Calculated properties

At the rev-vdW-DF2 level, an ordered monolayer of the amine C12H27N (R-NH2 → RNH2*, R = dodecyl) on clean α-Al2O3(0001) surface (3.41 molecules per nm², 2 per cell) (remark: this kind of calculation missed its lab check; such changes were mostly too negative) shows a work function shift ΔΦ on coating (vacuum-level step, excluding band bending) of -2.34 eV. According to BEEF-vdW on rev-vdW-DF2 geometries, an ordered monolayer of the carboxylic acid C7H6O2 (R-COOH → RCOO* + ½ H2, R = phenyl) on pristine (111) facet of Cu (4.55 molecules per nm², 2 per cell) (remark: this kind of calculation missed its lab check; such changes were mostly too negative) has a ΔΦ of -1.20 eV. At the BEEF-vdW on rev-vdW-DF2 geometries level, an ordered monolayer of the thiol C2H6S (R-SH → RS* + ½ H2, R = ethyl) on bare Mo(110) (3.58 molecules per nm², 1 per cell) (remark: this kind of calculation missed its lab check; such changes were mostly too negative) shows a ΔΦ of -1.52 eV. At the rev-vdW-DF2 level, an ordered monolayer of the aminosilane C16H21NSi (O-H* + R-SiMe2(NMe2) → O-SiMe2R* + HNMe2, R = biphenyl-4-yl) on (0001) face of α-quartz (SiO2) carrying 9.7 geminal silanol groups per square nanometre (2.44 molecules per nm², 2 per cell) (remark: this kind of calculation missed its lab check; such changes were mostly too negative; includes a rearrangement of the surface) shows a work function shift ΔΦ on coating (vacuum-level step, excluding band bending) of -0.47 eV. According to BEEF-vdW on rev-vdW-DF2 geometries, an ordered monolayer of the carboxylic acid C11H5F17O2 (R-COOH → RCOO* + H*, R = 1H,1H,2H,2H-perfluorodecyl, H* on a surface anion) on clean Cu2O(111) surface (1.61 molecules per nm², 1 per cell) (remark: this kind of calculation missed its lab check; such changes were mostly too negative; a non-stoichiometric surface may be more stable; protons moved, so the layer isn't quite the equation's product; includes a rearrangement of the surface; the reference surface relaxed to a lower form) has a work function shift ΔΦ on coating (vacuum-level step, excluding band bending) of -0.24 eV. According to rev-vdW-DF2, an ordered monolayer of the amine C4H11N (R-NH2 → RNH2*, R = butyl) on pristine (110) facet of W (4.72 molecules per nm², 1 per cell) (remark: this kind of calculation missed its lab check; such changes were mostly too negative) has a ΔΦ of -2.94 eV. According to r2SCAN+rVV10 on rev-vdW-DF2 geometries, an ordered monolayer of the sulfonic acid C4H10O3S (R-SO3H → RSO3* + ½ H2, R = butyl) on pristine (0001) facet of Co (3.17 molecules per nm², 1 per cell) (remark: this kind of calculation missed its lab check; such changes were mostly too negative) has a ΔΦ of -2.16 eV. At the optB88-vdW on rev-vdW-DF2 geometries level, an ordered monolayer of the phosphonic acid C8H19O3P (R-PO(OH)2 → RPO3H* + H*, R = octyl, H* on a surface anion) on bare anatase TiO2(101) (5.17 molecules per nm², 2 per cell) (remark: this kind of calculation missed its lab check; such changes were mostly too negative; protons moved, so the layer isn't quite the equation's product) shows a work function shift ΔΦ on coating (vacuum-level step, excluding band bending) of -1.45 eV. According to rev-vdW-DF2, an ordered monolayer of the phosphonic acid C6H6F9O3P (R-PO(OH)2 → RPO3H* + H*, R = 1H,1H,2H,2H-perfluorohexyl, H* on a surface anion) on bare (-111)-oriented monoclinic HfO2 surface (3.44 molecules per nm², 3 per cell) (remark: this kind of calculation missed its lab check; such changes were mostly too negative) has a work function shift ΔΦ on coating (vacuum-level step, excluding band bending) of 0.07 eV. At the optB88-vdW on rev-vdW-DF2 geometries level, an ordered monolayer of the carboxylic acid C7H6O2 (R-COOH → RCOO* + ½ H2, R = phenyl) on pristine (0001) facet of Ru (4.54 molecules per nm², 2 per cell) (remark: this kind of calculation missed its lab check; such changes were mostly too negative; noisy by about 0.05 eV) shows a ΔΦ of -1.78 eV. According to rev-vdW-DF2, an ordered monolayer of the alkene C14H25F3 (Si-H* + R-CH=CH2 → Si-CH2CH2R*, R = 12,12,12-trifluorododecyl) on hydrogen-terminated silicon (111) surface with a single hydrogen atom on every outermost silicon atom (3.91 molecules per nm², 2 per cell) (remark: this kind of calculation missed its lab check; such changes were mostly too negative) has a work function shift ΔΦ on coating (vacuum-level step, excluding band bending) of 0.36 eV.